Computed values

Crystal  Space group  Functional  E$_{f}$ [eV/atom]
Zr$_{4}$C$_{3}$O  Cmmm  r²SCAN  -1.53
Y2Ge2O7  P41212  r²SCAN  -2.83
L12 CrPt3  Pm-3m  r2SCAN+rVV10  -0.33
Mo$_{2}$Ta  I4/mmm  r²SCAN  -0.19
AlCdCuTe$_{3}$  Cm  r²SCAN  -0.46
TlGeF$_{3}$  P1  r²SCAN  -2.13
Hf$_{5}$BSb$_{3}$  P6$_{3}$/mcm  r²SCAN  -0.68
Ti$_{5}$ScN$_{6}$  C2/m  r²SCAN  -1.98